Computed values

crystal & space group & method & calculated band gap [eV] \\
\hline
Ag2ZnGeSe4 & I-42m & rev-vdW-DF2 & 0.00 \\